Calculated properties

Formula  Case  Functional  Remark  Result
α-quartz SiO2(10-10) with 7.6 vicinal silanols per nm²  C atom (in C2H8N, which has no bond to the surface; bonded to 3 H and N; one of 2 alike) of reacted HNMe2 (turned into C2H8N (with H from the slab, with no bond to the surface)), coverage 0.76 per nm²  HSE06 ΔSCF on r2SCAN+rVV10 geometries  not checked against measurements; other products may be lower  core-level C 1s binding-energy shift (relative to C bonded to 3 H and N in gaseous HNMe2) 1.23 eV
clean Ru(0001)  C atom (bonded to 3 H and C; one of 3 alike) of intact adsorbed dicobalt hexacarbonyl tert-butylacetylene, areal coverage of 0.63 per square nanometer  PBEsol ΔSCF on r2SCAN+rVV10 geometries  not checked against measurements; partly dissociated, with a bond stretched by over 18%; a charge-transfer final state, so the main line may lie higher  core-level C 1s binding-energy shift (relative to C bonded to 3 H and C in gaseous CCTBA, after adding the adsorbate-free surface's work function) -1.40 eV
a-Al2O3 with OH coverage of 7.2 nm⁻²  C atom (bonded to 3 H and C) of intact adsorbed BuPO3H2, areal coverage of 0.45 per square nanometer  r2SCAN ΔSCF on r2SCAN+rVV10 geometries  not checked against measurements; one small patch, and a learned potential made the glass; the surface is metastable, as it has a lower form  core-level C 1s binding-energy shift (relative to C bonded to 3 H and C in gaseous BuPO3H2) -0.78 eV; initial-state part of the C 1s shift (relative to C bonded to 3 H and C in gaseous BuPO3H2) 0.15 eV; final-state (screening) part of the C 1s shift (relative to C bonded to 3 H and C in gaseous BuPO3H2) -0.93 eV
bare monoclinic HfO2(-111)  C atom (in C3H8N; bonded to 3 H and N) of the adsorbed product of the step Hf(NEtMe)4 → Hf(NEtMe)3* + NEtMe*, coverage 0.76 per nm²  PBEsol ΔSCF on r2SCAN+rVV10 geometries  not checked against measurements; the product may have lower forms  core-level C 1s binding-energy shift (relative to C bonded to 3 H and N in gaseous Hf(NEtMe)4, a mean over 4 such atoms) -0.66 eV
β-Si3N4(0001) surface with 6.0 NH2 and 6.0 NH groups per nm²  C atom (in C5H5Ni; bonded to H and 2 C; one of 3 alike) of the adsorbed product of the step N-H* + NiCp2 → N-Ni(C5H5)* + CpH, areal coverage of 0.67 per square nanometer  r2SCAN ΔSCF on r2SCAN+rVV10 geometries  not checked against measurements; the product may have lower forms  core-level C 1s binding-energy shift (relative to C bonded to 4 H in gaseous CH4) -3.75 eV; initial-state part of the C 1s shift (relative to C bonded to 4 H in gaseous CH4) -0.98 eV; final-state (screening) part of the C 1s shift (relative to C bonded to 4 H in gaseous CH4) -2.77 eV
SiO2/4H-SiC (polar faces)  C atom (bonded to 3 Si at 1.77 to 1.79 Å; 2.4 Å from the defect's centre; 1.0 Å into the 4H-SiC from the interface at the Si face (0001) of 4H-SiC) at a Si vacancy with added 2 H (charge -2; 3.4 Å into the 4H-SiC from the interface at the Si face (0001) of 4H-SiC) in a stack  PBEsol ΔSCF on HSE06 geometries  atoms' shifts narrowly missed their lab check; one small model of the interface  core-level C 1s binding-energy shift (relative to the mean line inside the 4H-SiC without the defect) -2.26 eV; initial-state part of the C 1s shift (relative to the mean line inside the 4H-SiC without the defect) -2.34 eV; final-state (screening) part of the C 1s shift (relative to the mean line inside the 4H-SiC without the defect) 0.08 eV
bare InP(110)  C atom (in C6H18HfN3; bonded to 3 H and N; one of 6 alike) of the adsorbed product of the step Hf(NMe2)4 → Hf(NMe2)3* + NMe2*, coverage 0.68 per nm²  HSE06 ΔSCF on r2SCAN+rVV10 geometries  not checked against measurements; the product may have lower forms  core-level C 1s binding-energy shift (relative to C bonded to 3 H and N in gaseous Hf(NMe2)4, a mean over 8 such atoms) -0.02 eV
clean Pd(111)  C atom (in C2H5; bonded to 2 H and C, and to Pd of the surface) of the adsorbed product of the step ZnEt2 → ZnEt* + Et*, areal coverage of 0.95 per square nanometer  PBEsol ΔSCF on r2SCAN+rVV10 geometries  not checked against measurements; the product may have lower forms  core-level C 1s binding-energy shift (relative to C bonded to 3 H and C in gaseous ZnEt2, after adding the adsorbate-free surface's work function) -1.79 eV
hydroxylated (-111) facet of m-ZrO2 bearing 2.3 terminal and 2.3 bridging OH groups plus 2.3 adsorbed H2O per nm²  C atom (in C9H24HfN3; bonded to 2 H, N and C; one of 3 alike) of the adsorbed product of the step O-H* + Hf(NEtMe)4 → O-Hf(NEtMe)3* + HNEtMe, areal coverage of 0.75 per square nanometer  PBEsol ΔSCF on r2SCAN+rVV10 geometries  not checked against measurements; the product may have lower forms  core-level C 1s binding-energy shift (relative to C bonded to 2 H, N and C in gaseous Hf(NEtMe)4) -0.81 eV
clean Ir(111)  C atom (bonded to H, 2 C and Ir; one of 5 alike) of intact adsorbed (1,3-cyclohexadiene)(methylcyclopentadienyl)iridium, areal coverage of 0.98 per square nanometer  PBEsol ΔSCF on r2SCAN+rVV10 geometries  not checked against measurements; partly dissociated, with a bond stretched by over 18%  core-level C 1s binding-energy shift (relative to C bonded to H, 2 C and Ir in gaseous Ir(MeCp)(chd), a mean over 5 such atoms, after adding the adsorbate-free surface's work function) -0.21 eV
a-Si2N2O whose surface holds 1.7 NH2, 3.4 OH and 3.4 NH per nm²  C atom (in C5HF6O2, which has no bond to the surface; bonded to O and 2 C; one of 2 alike) of reacted hexafluoroacetylacetone (enol) (split into C5HF6O2 (with no bond to the surface) and H (on N)), areal coverage of 0.85 per square nanometer  HSE06 ΔSCF on r2SCAN+rVV10 geometries  not checked against measurements; one small patch, and a learned potential made the glass; the surface is metastable, as it has a lower form; other products may be lower  core-level C 1s binding-energy shift (relative to C bonded to O and 2 C in gaseous Hhfac, a mean over 2 such atoms) -2.69 eV
gaseous isobutene  C atom (bonded to 3 H and C; one of 2 alike), isolated, in vacuum  CCSD(T) with a fixed core hole on r2SCAN+rVV10 geometries  -  core-level C 1s binding-energy shift (relative to C bonded to 4 H in gaseous CH4) -0.13 eV
pristine GaN (10-10) facet  C atom (bonded to 3 H and Pt; C-Pt 2.07 Å) of intact adsorbed Pt(MeCp)Me3, areal coverage of 1.01 per square nanometer  r2SCAN ΔSCF on r2SCAN+rVV10 geometries  not checked against measurements; partly dissociated, with a bond stretched by over 18%; at best metastable, as a reacted form is lower  core-level C 1s binding-energy shift (relative to C bonded to 3 H and Pt in gaseous Pt(MeCp)Me3) 0.06 eV; initial-state part of the C 1s shift (relative to C bonded to 3 H and Pt in gaseous Pt(MeCp)Me3) 1.63 eV; final-state (screening) part of the C 1s shift (relative to C bonded to 3 H and Pt in gaseous Pt(MeCp)Me3) -1.57 eV
uncovered (100) face of Si0.5Ge0.5, reconstructed into asymmetric dimers with primitive (2×2) periodicity  C atom (in CH3; bonded to 3 H, and to Si of the surface) of reacted Pt(MeCp)Me3 (split into C8H13Pt (on Ge and Si) and CH3 (on Si)), areal coverage of 0.82 per square nanometer  r2SCAN ΔSCF on r2SCAN+rVV10 geometries  not checked against measurements; one random arrangement of the alloy; other products may be lower  core-level C 1s binding-energy shift (relative to C bonded to 3 H and Pt in gaseous Pt(MeCp)Me3) -0.45 eV; initial-state part of the C 1s shift (relative to C bonded to 3 H and Pt in gaseous Pt(MeCp)Me3) 1.02 eV; final-state (screening) part of the C 1s shift (relative to C bonded to 3 H and Pt in gaseous Pt(MeCp)Me3) -1.47 eV
unpassivated diamond (100) 2×1 with symmetric dimers  C atom (in CH2AlCl; bonded to 2 H and Al, and to C of the surface) of reacted AlMe2Cl (split into CH2AlCl (on C), CH3 (on C) and H (on C)), areal coverage of 0.99 per square nanometer  r2SCAN ΔSCF on r2SCAN+rVV10 geometries  not checked against measurements; other products may be lower  core-level C 1s binding-energy shift (relative to C bonded to 3 H and Al in gaseous AlMe2Cl) -0.60 eV; initial-state part of the C 1s shift (relative to C bonded to 3 H and Al in gaseous AlMe2Cl) 1.28 eV; final-state (screening) part of the C 1s shift (relative to C bonded to 3 H and Al in gaseous AlMe2Cl) -1.88 eV
Pt(111) surface with a 1/4 ML (2×2) oxygen overlayer in fcc hollow sites  C atom (in C5H4N; bonded to H, N and C) of reacted pyridine (split into C5H4N (on O and Pt) and H (on Pt)), areal coverage of 0.94 per square nanometer  r2SCAN ΔSCF on r2SCAN+rVV10 geometries  not checked against measurements; other products may be lower  core-level C 1s binding-energy shift (relative to C bonded to H, N and C in gaseous pyridine, after adding the adsorbate-free surface's work function) -0.81 eV; initial-state part of the C 1s shift (relative to C bonded to H, N and C in gaseous pyridine, after adding the adsorbate-free surface's work function) 1.49 eV; final-state (screening) part of the C 1s shift (relative to C bonded to H, N and C in gaseous pyridine, after adding the adsorbate-free surface's work function) -2.30 eV
clean Ta(110)  C atom (in C8H13Pt; bonded to 3 H and Pt) of reacted Pt(MeCp)Me3 (split into C8H13Pt (on Ta) and CH3 (on Ta)), areal coverage of 0.81 per square nanometer  PBEsol ΔSCF on r2SCAN+rVV10 geometries  not checked against measurements; other products may be lower  core-level C 1s binding-energy shift (relative to C bonded to 3 H and Pt in gaseous Pt(MeCp)Me3, after adding the adsorbate-free surface's work function) -1.06 eV
clean W(110)  C atom (in C8H23HfN4; bonded to 3 H and N; one of 7 alike) of reacted Hf(NMe2)4 (split into C8H23HfN4 (on W) and H (on W)), areal coverage of 0.88 per square nanometer  RPBE ΔSCF on r2SCAN+rVV10 geometries  not checked against measurements; other products may be lower  core-level C 1s binding-energy shift (relative to C bonded to 3 H and N in gaseous Hf(NMe2)4, a mean over 8 such atoms, after adding the adsorbate-free surface's work function) -0.63 eV
bare (100)-oriented germanium surface with asymmetric dimers in a primitive (2×2) pattern  C atom (bonded to H and 2 C; C-C 1.36 to 1.48 Å) of intact adsorbed Pt(MeCp)Me3, areal coverage of 0.78 per square nanometer  PBEsol ΔSCF on r2SCAN+rVV10 geometries  not checked against measurements; partly dissociated, with a bond stretched by over 18%; at best metastable, as a reacted form is lower; less sure, as electrons probably drifted into a level that the hole pulls down  core-level C 1s binding-energy shift (relative to C bonded to H, 2 C and Pt in gaseous Pt(MeCp)Me3, 1.43, 1.43 and 2.33 Å from its heavy neighbours) -1.23 eV
clean Ti(0001)  C atom (in CH3O; bonded to 3 H and O) of reacted MeOH (split into CH3O (on Ti) and H (on Ti)), areal coverage of 0.84 per square nanometer  r2SCAN ΔSCF on r2SCAN+rVV10 geometries  not checked against measurements; other products may be lower  core-level C 1s binding-energy shift (relative to C bonded to 3 H and O in gaseous MeOH, after adding the adsorbate-free surface's work function) -1.49 eV; initial-state part of the C 1s shift (relative to C bonded to 3 H and O in gaseous MeOH, after adding the adsorbate-free surface's work function) 1.49 eV; final-state (screening) part of the C 1s shift (relative to C bonded to 3 H and O in gaseous MeOH, after adding the adsorbate-free surface's work function) -2.98 eV
Mo(110), with half a layer of O in threefold hollows (2×1)  C atom (bonded to O and 2 C; one of 2 alike) of intact adsorbed acetylacetone (enol), coverage 0.89 per nm²  RPBE ΔSCF on r2SCAN+rVV10 geometries  not checked against measurements; at best metastable, as a reacted form is lower  core-level C 1s binding-energy shift (relative to C bonded to O and 2 C in gaseous Hacac, C-O 1.25 Å, C-C 1.43 to 1.50 Å, after adding the adsorbate-free surface's work function) -1.93 eV
dimerized Si(100) (2×1) with a monolayer of F, one on each dimer atom  C atom (in C4F5; bonded to 2 F and C; C-F 1.30 to 1.31 Å, C-C 1.34 Å) of reacted hexafluorobutadiene (split into C4F5 (on Si) and F (on Si)), areal coverage of 0.85 per square nanometer  HSE06 ΔSCF on r2SCAN+rVV10 geometries  not checked against measurements; other products may be lower; less sure, as electrons probably drifted into a level that the hole pulls down  core-level C 1s binding-energy shift (relative to C bonded to 2 F and C in gaseous C4F6) -0.84 eV
hydroxylated wurtzite ZnO(10-10) slab with surface densities of 3.0 terminal OH, 3.0 bridging OH and 3.0 H2O per nm²  C atom (in C2H5Zn; bonded to 2 H, C and Zn) of the adsorbed product of the step O-H* + ZnEt2 → O-ZnEt* + C2H6, areal coverage of 0.75 per square nanometer  r2SCAN ΔSCF on r2SCAN+rVV10 geometries  not checked against measurements; the product may have lower forms  core-level C 1s binding-energy shift (relative to C bonded to 2 H, C and Zn in gaseous ZnEt2) -0.98 eV; initial-state part of the C 1s shift (relative to C bonded to 2 H, C and Zn in gaseous ZnEt2) 0.18 eV; final-state (screening) part of the C 1s shift (relative to C bonded to 2 H, C and Zn in gaseous ZnEt2) -1.16 eV
clean Ag(111)  C atom (in C2H5Zn; bonded to 2 H, C and Zn) of the adsorbed product of the step ZnEt2 → ZnEt* + Et*, areal coverage of 0.87 per square nanometer  r2SCAN ΔSCF on r2SCAN+rVV10 geometries  not checked against measurements; the product may have lower forms  core-level C 1s binding-energy shift (relative to C bonded to 2 H, C and Zn in gaseous ZnEt2, after adding the adsorbate-free surface's work function) -1.78 eV; initial-state part of the C 1s shift (relative to C bonded to 2 H, C and Zn in gaseous ZnEt2, after adding the adsorbate-free surface's work function) 0.47 eV; final-state (screening) part of the C 1s shift (relative to C bonded to 2 H, C and Zn in gaseous ZnEt2, after adding the adsorbate-free surface's work function) -2.25 eV